rev-vdW-DF2//r2SCAN+rVV10 gives initially bare diamond(100), with symmetric dimers (2×1), after adsorbing 2.0 H per nm² (1.01 nm² cell) (remark: r2SCAN+rVV10 missed its lab check on level shifts; r2SCAN+rVV10's magnetism here may be an artefact) a shift of the vacuum level from the unmodified surface (against the potential deep in the slab) of -0.39 eV. LDA predicts that tetragonal (P42/nmc) HfO2 with Al on 6.25% of the cation sites and compensating vacancies on 1.56% of the O sites (clamped to the polar phase's (001) plane at -3% biaxial strain, in its own lowest orientation, one quasi-random Hf30Al2O63 cell) (remark: the same calculation in r2SCAN+rVV10 missed its lab check; the tetragonal cell is distorted, and is tetragonal only on average) has a mean static permittivity (at fixed strain) of 25.7, a static permittivity normal to the film (at fixed strain, with its fourfold axis along the film's normal) of 20.3, a lowest principal static permittivity (at fixed strain) of 19.6, a middle principal static permittivity (at fixed strain) of 27.8 and a highest principal static permittivity (at fixed strain) of 29.8. HSE06 predicts that an O atom (bonded to 2 Si at 1.65 to 1.70 Å and 1 Hf at 2.18 Å; 4.4 Å into the amorphous HfSiO4 from the interface) in a stack of HfSiO4 film on the Si(001) substrate (remark: one small model of the interface) has an intrinsic-atomic-orbital (IAO) charge of O (ground state) of -0.86 e. ωB97M-V//ωB97X-D3(BJ) predicts that gaseous Ge(NMe2) (name: (dimethylamido)germanium) (remark: a ground state's spin is unsure) has a change in the anion's energy on relaxing from the neutral's geometry of -0.15 eV. rev-vdW-DF2 gives an adlayer of CN on Al-terminated Al3Ti(110) (1.4 nm² cell) a work function (0.7 per nm²) of 4.34 eV and a mean Bader charge per adsorbate (0.7 per nm²) of -2.92 e. r2SCAN + Boltzmann transport with a constant mean free path predicts that B2 YRh (space group Pm-3m) (r2SCAN structure) (remark: not checked against measurements) has a transverse orbital magnetoresistance Δρ/ρ (averaged over three axes, with field times mean free path at 100 T nm) of 3.8 %, a transverse orbital magnetoresistance Δρ/ρ (averaged over three axes, with field times mean free path at 1000 T nm) of 68 %, a longitudinal orbital magnetoresistance Δρ/ρ (averaged over three axes, with field times mean free path at 100 T nm) of 0.33 % and a longitudinal orbital magnetoresistance Δρ/ρ (averaged over three axes, with field times mean free path at 1000 T nm) of 3.9 %. r2SCAN+rVV10//rev-vdW-DF2 predicts that cyclo[C(CH(CH2)2)CHCC(CH3)(O)CHCH]_ad + O_ad → cyclo[C(CH(CH2)2)CCHC(CH3)(O)CCH]_ad + OH_ad on the (10-15) surface of Ru (remark: the same calculation in rev-vdW-DF2 missed its lab check) has an activation barrier from the separately adsorbed reactants of 1.48 eV. PBEsol + Boltzmann transport predicts that fcc Ir(111) with one surface Ir vacancy per cell (102 Å² surface supercell) (remark: the same calculation in r2SCAN missed its lab check) has a diffuseness 1 - p of electron scattering (share of drift momentum lost, 0 if specular) of 0.703, an added resistivity times thickness per surface of a thick film of 4.13 μΩ cm nm, a diffuse-scattering cross-section per defect of 17.1 Å² and a rise in resistivity times thickness over the clean surface's, scaled to one defect per nm² of 1.00 μΩ cm nm. transition-state theory with Eckart tunneling on PW6B95-D3(BJ)//ωB97X-D3(BJ) gives the gas-phase abstraction Ir(acac)(CO)2 + NH2 → Ir(CH3C(O)CHC(CH2)O)(CO)2 + NH3 (acac: acetylacetonate) (remark: not checked against measurements) a log10 of the rate constant in cm³ molecule⁻¹ s⁻¹ (100 °C, high-pressure limit) of -15.1, a log10 of the rate constant in cm³ molecule⁻¹ s⁻¹ (200 °C, high-pressure limit) of -14.8, a log10 of the rate constant in cm³ molecule⁻¹ s⁻¹ (300 °C, high-pressure limit) of -14.5 and a log10 of the rate constant in cm³ molecule⁻¹ s⁻¹ (400 °C, high-pressure limit) of -14.2. r2SCAN+rVV10//rev-vdW-DF2 predicts that solid Zn(C9H7N2)2 (C9H7N2 has SMILES c1ccc(-c2ccc[n-]2)nc1) (molecular crystal, space group P41212, 4 formula units per primitive cell) (remark: the same calculation in rev-vdW-DF2 missed its lab check on differences between like compounds) has a static sublimation energy (no vibrations) of 155.8 kJ/mol and a sublimation enthalpy at 298 K (estimated as the static energy minus 2RT) of 150.8 kJ/mol. r2SCAN gives In-substituted wurtzite ZnO (cation-site fraction 4.17%) with compensating cation vacancies (cation-site fraction 2.08%) (zero stress, one Zn45In2O48 special quasirandom structure (SQS)) (remark: the same calculation in r2SCAN+rVV10 missed its lab check) an optical permittivity perpendicular to c of 4.40 and an optical permittivity along c of 4.45. transition-state theory on r2SCAN+rVV10 predicts that MoO2Cl2 adsorbed on a full inhibitor layer of trimethoxy(propyl)silane (bound by Si(nPr)(OMe)3 → SiC5H13O2* + CH3O*; 1.3 per nm²), less one molecule per cell, on bare TiSi2(001) in the C54 phase (1.57 nm² slab cell, gas phase at 10 Pa) (remark: not checked against measurements; the slab has a lower form; with estimated vibrations) has a log10 of the equilibrium fractional coverage by the intact molecule, ignoring reactions (400 °C) of 0.0. harmonic transition-state theory on rev-vdW-DF2 predicts that the reaction Si2H6* → 2 SiH3* on Si-terminated IrSi(011) (axes b < a < c) (remark: this method missed its lab check on barriers; it probably has a faster way to split; only an estimate, as no saddle converged; further bonds break past the saddle) has a log10 of the forward rate constant in s⁻¹ (200 °C) of 6.0, a log10 of the forward rate constant in s⁻¹ (300 °C) of 7.0, a log10 of the forward rate constant in s⁻¹ (400 °C) of 7.6, a log10 of the backward rate constant in s⁻¹ (300 °C, per site at unit coverages) of -13.0 and a log10 of the reaction probability per collision from the gas (300 °C) of -4.8. r2SCAN ΔSCF on r2SCAN+rVV10 geometries gives a C atom (bonded to 3 H and Si; one of 3 alike) of intact adsorbed SiMe3(OH) on bare, unpassivated (110) RuAl (coverage = 1.00/nm2) (remark: its lab check passed, but had no case like this; the hole is probably overscreened in this small cell; a charge-transfer final state, so the main line may lie higher) a core-level C 1s binding energy (from the Fermi level, calibrated to one measured line) of 285.30 eV. r2SCAN predicts that a self-supporting film (orientation (110), thickness 1.13 nm) of MoSi2 (space group I4/mmm, no. 139) (slab of 5 atomic layers, ordered N adlayer (5.6 atoms/nm²) on the top surface) has a density of states at the Fermi level (per atom of the conductor) of 0.295 states/(eV atom). PBE0-D3(BJ)//ωB97X-D3(BJ) gives the gas-phase dissociative ionization e⁻ + GeMe3(dmae) → GeMe3 + dmae⁺ (rearranged) + 2 e⁻ (dmae: 2-dimethylaminoethoxo) (remark: not checked against measurements) a thermochemical threshold energy at 0 K of 8.78 eV. r2SCAN gives a Ga atom (bonded to 4 O; 2.83 Å from the defect) at interstitial H (charge -1; as H on metal; nearest metals In at 1.8 Å, Ga at 2.1 Å, Ga at 2.6 Å, Ga at 2.8 Å and Ga at 2.8 Å) in a-InGaZnO4 model prepared by cooling at 3 K/ps (remark: such values missed their lab check; a learned potential made the glass; usually not the lowest form at this charge; includes a lasting rearrangement of the glass; the sign means little, as η is near 1) a quadrupole coupling C_Q of ⁷¹Ga of -10.1 MHz and a field-gradient asymmetry η of 0.91. transition-state theory on r2SCAN+rVV10 with PBEsol's prefactor gives a lone Pt ad-atom on Pd(111) (remark: this method missed its lab check on barriers; the slab's magnetism may be an artefact; only a scale, as the barrier is under 3 kT) a rate per path of hopping in the easiest direction (400 °C) of 1.3e+11 s⁻¹. LAK on r2SCAN geometries predicts that an In atom (bonded to 5 O; 3.51 Å from the defect) at an O vacancy (charge +2; the missing O was bonded to 3 In; nearest metals In at 2.1 Å, In at 2.6 Å, In at 3.4 Å, In at 3.5 Å and In at 3.5 Å) in amorphous ternary oxide containing indium and zinc in a mole ratio of 2 to 1 (remark: such values missed their lab check, which had only other elements; a learned potential made the glass) has a quadrupole coupling C_Q of ¹¹⁵In of 179 MHz. ωB97M-V/C-PCM//B3LYP-D4 gives the aqueous cleavage of the Si-Si bond of SiH3-SiH3 (a cluster model of silicon) by water (helped by ethylenediamine) (associative pathway, 3 additional explicit waters, etchant concentration 1 mol/L) (remark: this method missed its lab check; the change with temperature is unreliable) a log10 of the Eyring rate per bond in s⁻¹ (80 °C, 1 mol/L of etchant) of 0.5. r2SCAN on r2SCAN+rVV10 geometries predicts that reacted trimethyl(pyrrolidino)silane (turned into C7H18NSi (with H from the slab, with no bond to the surface)) on TiN(111), with a full layer of O in the places of the next N, and H on one O in three (coverage 1.08 per nm²) (remark: an idealized termination; other products may be lower) has a work function with the adsorbate of 1.97 eV. r2SCAN+rVV10 gives (cyclopentadienyl)tris(dimethylamido)hafnium adsorbed on a full inhibitor layer of acetylacetone (enol) (bound by Hacac + NH2* → C5H7O2* + NH3; 3.4 per nm²), less one molecule per cell, on a-Si3N4 with 4.3 NH2/nm² and 4.3 NH/nm² (surface cell area 1.16 nm²) (remark: one patch of a glass that a learned potential made; the slab has a lower form) a shortest distance from the molecule's N to an inhibitor's H of 2.50 Å, a height of the precursor's Hf above the undisturbed layer's top heavy atom of 2.0 Å and a net Bader charge of the adsorbed molecule of 0.02 e. r2SCAN predicts that the non-dissociated screw dislocation in AlSb (space group F-43m, no. 216) (Burgers vector 1/2⟨110⟩, line along ⟨110⟩, core structure: shuffle set, in the middle of a six-membered ring, dipole array with cores 21 Å apart) (remark: this method missed its lab check; the lowest core is split in two, so its energy depends on the cell) has a core energy above that of the lowest structure in r2SCAN of 0.062 eV/Å. RPBE//r2SCAN+rVV10 gives the etch step (*O)3SiCl + HF(g) + HF(g) → (*O)3SiF + HCl(g) + HF(g) (HF replacing Cl, with a second HF as the proton's relay) on α-cristobalite SiO2(101) surface with a coverage of 4.9 Cl/nm² (cell area 1.63 nm²) (remark: not checked against measurements) a co-adsorption energy of both molecules before reaction (negative if bound) of 0.00 eV, a reaction energy (from the separated reactants to the separated products) of -0.58 eV, a reaction energy (from the separated reactants to the adsorbed products, before desorption) of -0.52 eV and a desorption energy of both gaseous products of -0.06 eV.